Simulation summary

crystal	symmetry	method	volume [Å3/atom]
orthorhombic BaY2O4 (barium yttrium oxide)	Pnma	HSE06	15.5